Simulation summary

DFT-r2SCAN run on ordered SrAl0.25In0.75 [#6] finished: density of electronic states g(E) within roughly 0.4 eV on either side of the Fermi level = 0.427 states/eV per atom
HSEsol run on intermetallic IrAl3 [#194] finished: density of electronic states g(E) within roughly 0.4 eV on either side of the Fermi level = 0.172 states/eV per atom
DFT-HSE06 run on intermetallic MgZnAl [#157], neutral zinc vacancy (next to 6 Al and 3 Mg), supercell size: 27 atoms finished: density of electronic states g(E) within roughly 0.4 eV on either side of the Fermi level = 0.291 states/eV per atom
vdW-DF2 run on intermetallic Sc2Hf2Zr [#166] finished: density of electronic states g(E) within roughly 0.4 eV on either side of the Fermi level = 1.542 states/eV per atom
DFT-PBEsol run on phi-In2Ag [#140] (remark: doubtful) finished: density of electronic states g(E) within roughly 0.4 eV on either side of the Fermi level = 0.354 states/eV per atom
DFT-PBEsol run on ordered Hf0.5Zr0.5As0.5P0.5 [#164], neutral zirconium vacancy, supercell size: 32 atoms finished: density of electronic states g(E) within roughly 0.4 eV on either side of the Fermi level = 0.367 states/eV per atom
r²SCAN+rVV10 run on Mn3TeO8 [#12] (remark: not the ground state; doubtful: the cell may not be fully relaxed) finished: density of electronic states g(E) within roughly 0.4 eV on either side of the Fermi level = 0.168 states/eV per atom, max. atomic spin moment m_s = 3.320 Bohr magnetons
r²SCAN+rVV10+SOC run on YLaPo2 [#123] finished: density of electronic states g(E) within roughly 0.4 eV on either side of the Fermi level = 0.688 states/eV per atom
DFT-PBEsol run on intermetallic La3Au8In3 [#12], neutral indium-on-lanthanum antisite (18-fold site), supercell size: 28 atoms finished: density of electronic states g(E) within roughly 0.4 eV on either side of the Fermi level = 0.480 states/eV per atom
HSEsol run on L12 Rh3Nb finished: density of electronic states g(E) within roughly 0.4 eV on either side of the Fermi level = 0.380 states/eV per atom
HSEsol run on intermetallic Ca2Pt3CuGa4 [#115] finished: density of electronic states g(E) within roughly 0.4 eV on either side of the Fermi level = 0.368 states/eV per atom
rev-vdW-DF2 run on intermetallic Ba2Pd4CuSn3 [#115], barium-site cesium, substitution level 1/8 finished: density of electronic states g(E) within roughly 0.4 eV on either side of the Fermi level = 0.569 states/eV per atom
DFT-r2SCAN run on intermetallic Fe13Co2Pt [#123] finished: density of electronic states g(E) within roughly 0.4 eV on either side of the Fermi level = 0.475 states/eV per atom, DOS spin polarization near E_F = -45.87 %, max. atomic spin moment m_s = 2.924 Bohr magnetons
optPBE-vdW run on Sn4GeSi9 [#8], neutral tin vacancy (site 4 of 4), supercell size: 42 atoms (remark: doubtful: a label or description may not fit the structure that was computed) finished: density of electronic states g(E) within roughly 0.4 eV on either side of the Fermi level = 0.174 states/eV per atom
DFT-HSE06 run on titanium telluride TiTe [#187] finished: density of electronic states g(E) within roughly 0.4 eV on either side of the Fermi level = 0.270 states/eV per atom
r²SCAN+SOC run on Al5BN3As3 [P3m1], Se substituting for As (site 3 of 3), 1 in 12 finished: density of electronic states g(E) within roughly 0.4 eV on either side of the Fermi level = 0.100 states/eV per atom